Simulation summary

Within DFT (PBEsol), the (010) surface of BaSn2Te3 [P-1] (20.9 Å film) is found to have an IP of 5.20 eV.
Hf5Ru4In [P4/mmm] was studied in r²SCAN+SOC, where its density of states N(E) averaged over approximately E_F ± 0.2 eV equals 0.385 states/eV per atom.
Within DFT (r2SCAN), Ni₃PdFe₂Mn₂(110) surface [P4/mmm] (7.5 Å film) is found to have a specific surface energy of 1.97 J/m².
Within r²SCAN+SOC, the (001) surface of ZrGe [Pnma] (8.1 Å film) (remark: doubtful: it includes the strain energy of another functional's geometry) is found to have a specific surface energy of 1.38 J/m².
Within DFT (PBEsol), SnCoCu₄SiS₇ [P1] (remark: not the ground state) is found to have a net magnetization of 0.21 μB per atom.
A two-dimensional structure of 2H-tungsten telluride (4 layers) was studied in rev-vdW-DF2, where its IP equals 4.84 eV.
Within HISS+SOC, a sheet of W4MoS6Te4 [Cm] (2 layers) (remark: doubtful) is found to have an IP of 4.46 eV.
A neutral vacant Sr site in GaPd₂Sr [P6₃/mmc] (32-atom cell, from the pure elements) was studied in PET-OMat-S (machine-learned potential), where its defect formation energy equals 2.88 eV.
Within PET-OMAD-S (machine-learned potential), a neutral N interstitial in Bi₃Pd₂Ba [R-3m] (24-atom cell, from the pure elements) is found to have a defect formation energy of 2.73 eV.
The (010) surface of Y2ScAlO6 [P21/c] (11.1 Å film) was studied in DFT (LDA) (remark: doubtful: it includes the strain energy of another functional's geometry), where its specific surface energy equals 1.60 J/m².
Cd₄NaAs₃(11-20) surface [R-3m] (6.7 Å film) was studied in DFT (r2SCAN), where its specific surface energy equals 0.56 J/m².
Within HISS, GaPd₂Ba(10-10) surface [P6₃/mmc] (11.4 Å film) is found to have a work function φ of 3.05 eV.
Within hybrid DFT (HSE06), a neutral V vacancy in TaVN [P3m1] (27-atom cell, from the pure elements) (remark: doubtful: it includes the strain energy of another functional's geometry) is found to have a defect formation energy of 2.72 eV.
A neutral vacant Cl site in GdH₂O₂Cl [P2₁/m] (24-atom cell) was studied in MS0, where its total spin moment m_s of the cell equals 27 μB and its maximum site-projected spin moment equals 6.784 μB.
Li substituting for Zn in NbIrZn [P-62m] (1 in 9) was studied in DFT (PBEsol), where its density of states N(E) averaged over approximately E_F ± 0.4 eV equals 0.691 states/eV per atom.
A neutral Xe interstitial in IrBaP [P2₁3] (48-atom cell, from the pure elements) was studied in hybrid DFT (HSE06) (remark: doubtful: it includes the strain energy of another functional's geometry), where its defect formation energy equals 7.59 eV.
A Lu atom occupying a Sr lattice site in rocksalt strontia [Fm-3m] (1 in 16) was studied in DFT (r2SCAN), where its energy of substitution equals 0.26 eV.
Within vdW-DF3-opt1, a neutral Al-on-Hf antisite in Al₃Zr₂Hf₂ [Cmmm] (28-atom cell, from the pure elements) (remark: doubtful: it includes the strain energy of another functional's geometry) is found to have a defect formation energy of 0.56 eV.
Within PET-MAD-S 1.6 (machine-learned potential), GaPd₂S₃ [Cm] is found to have an average volume per atom of 19.2 Å3/atom.
A neutral vacant Mg site (next to 5 Al, 8 Mg and 1 Sr) in Al₅Mg₇Sr [Cm] (26-atom cell) was studied in hybrid DFT (HSE06), where its density of states N(E) averaged over approximately E_F ± 0.4 eV equals 0.358 states/eV per atom.
Within BEEF-vdW, Cu₆Co [R-3m] is found to have a density of states N(E) averaged over approximately E_F ± 0.2 eV of 0.446 states/eV per atom, a spin polarisation near the Fermi level of -33.62 % and a maximum site-projected spin moment of 1.597 μB.
Experimentally, undoped LiI (rock salt, Fm-3m) has a band gap of 6.1 eV (mostly low-temperature values). Within DFT (r2SCAN), a Se atom occupying an I lattice site in rocksalt lithium iodide (1 in 27) is found to have a theoretical maximum bandgap in the neighbourhood of the Fermi energy of 4.892 eV and a theoretical energy gap between occupied and unoccupied states of 0.000 eV.
A Bi atom occupying a S lattice site (site 2 of 6) in Zn₅Hg₂S₆Te [R3m] (1 in 18) was studied in SevenNet-0 (machine-learned potential), where its energy of substitution equals 1.12 eV.
The (010) surface of InAl3P2As2 [Cm] (10.0 Å film) was studied in DFT (r2SCAN), where its electron affinity χ equals 4.34 eV.